Task: estimate the HSE06 hybrid DFT result for Ga substituting for B in YbB2 (P6/mmm) (1 in 36) (remark: doubtful: it includes the strain energy of another functional's geometry).
Answer: ΔE_sub 0.64 eV

Q: What does HSE06 hybrid DFT give for the (10-11) surface of CuGaSn (R-3m) (film 11.0 angstroms in thickness)?
A: The work function is 4.34 eV.

Q: What does r2SCAN+rVV10 give for neutral V_Se (site 3 of 8) in PtSe8Sn2Ti (P1) (24-atom cell, μ_i = μ_i(pure element))?
A: The defect formation energy is 1.49 eV.

Task: estimate the rev-vdW-DF2 result for Au2CoF12Fe (P-1).
Answer: V/N 13.6 Å^3/atom

Q: What does HSE06+D3 give for a 2D form of lizardite (H4Mg3O9Si2) (P31m) (2-layer-thick film)?
A: The cleavage energy E_cl is 0.96 J/m2.

Q: What does r2SCAN meta-GGA give for Co7Fe (P-6m2)?
A: The unit-cell edge length a is 2.471 angstrom and the c-axis lattice parameter is 16.36 angstrom.

Q: What does PET-OMat-S (machine-learned potential) give for neutral Ga_Mg (site 2 of 7) in GaMg14Sn (Amm2) (32-atom cell, μ_i = μ_i(pure element))?
A: The defect formation energy is -0.21 eV.

Task: estimate the HSEsol+SOC result for the (001) surface of LuTaO4 (lutetium tantalate) (C2/m) (film 13.4 angstroms in thickness).
Answer: computed E_gap 4.98 eV

Q: What does r2SCAN meta-GGA give for Li_Au in AuCu3 (Pmmm) (sublattice concentration 1/8)?
A: The ΔE_sub is -0.31 eV.

Q: What does r2SCAN meta-GGA give for a neutral Ti vacancy in TiTa5C3 (R3) (36-atom cell)?
A: The avg. 1NN radial relaxation around the defect (+ outward, − inward) is 0.065 angstrom and the maximum change in position of a host atom is 0.068 angstrom.

Task: estimate the MS-PBEl result for the (010) surface of NiSc3Zn2 (Cmmm) (film 20.6 angstroms in thickness).
Answer: work function 3.80 eV

Q: What does DFT (PBEsol) give for neutral V_N (next to 2 Sc and 4 Zr) in N8Sc3Zr5 (R-3m) (32-atom supercell)?
A: The N(E) within ~0.4 eV of E_F is 0.259 states/eV per atom.

Task: estimate the HSEsol result for the (100) surface of V5Al3 (I-4m2) (5.5 Å film).
Answer: computed E_gap 0.00 eV

Task: estimate the r2SCAN meta-GGA result for Ga substituting for Si in SiO2 (R-3) (8.33% Ga).
Answer: net spin magnetization integrated over the cell 1 Bohr magnetons and maximum local spin moment 0.313 Bohr magnetons

Task: estimate the PBEsol+D3 result for the (11-20) surface of AlGe2InSr (P3m1) (film 4.4 angstroms in thickness) (remark: doubtful: it includes the strain energy of another functional's geometry).
Answer: surface formation energy 0.86 J/m2

Q: What does AM05 give for neutral V_Cu (13-fold site) in Cu3Ta (P4/mmm) (32-site supercell, μ_Cu at the Cu-rich limit) (remark: doubtful: it includes the strain energy of another functional's geometry)?
A: The defect formation energy is 1.57 eV.

Task: estimate the MS0 result for Cd3Zn4O7 (Cm).
Answer: computed largest gap near E_F 0.351 eV and computed gap between the highest occupied and lowest unoccupied levels 0.351 eV

Q: What does HSE06+D3(BJ) give for As_Se (site 4 of 4) in PdPt5Se12 (C2/m) (sublattice concentration 1/24) (remark: doubtful: it includes the strain energy of another functional's geometry)?
A: The ΔE_sub is 0.39 eV.

Q: What does DFT (PBEsol) give for Mg6SSe5 (C2/m) (remark: without LO-TO splitting)?
A: The highest phonon wavenumber at q = 0 (without LO–TO splitting) is 334 1/cm.

Q: What does HSE06 hybrid DFT give for the (101) surface of AlHf5Pb2 (I4/mcm) (film 9.8 angstroms in thickness)?
A: The computed E_gap is 0.00 eV.

Q: What does r2SCAN meta-GGA give for the (001) surface of La2HfZrPt2 (Ibam) (4.7 Å film)?
A: The N(E) within ~0.2 eV of E_F is 1.158 states/eV per atom.

Q: What does optB86b-vdW give for Cd_Ti in rock-salt titanium carbide (sublattice concentration 1/16) (remark: doubtful: it includes the strain energy of another functional's geometry)?
A: The ΔE_sub is 7.50 eV.

Q: What does r2SCAN meta-GGA give for Pt substituting for Cu in Sc4AgCu2Zn (R-3m) (1 in 8)?
A: The unit-cell edge length a is 4.678 angstrom, the c-axis lattice parameter is 22.98 angstrom, the average distance from the dopant site to its 14 nearest neighbors is 3.064 angstrom and the volume change per atom is 0.156 %.

Task: estimate the r2SCAN meta-GGA result for Cl_S (site 2 of 2) in Ge2PS3Sc6 (P-1) (sublattice concentration 1/9).
Answer: N(E) within ~0.4 eV of E_F 0.264 states/eV per atom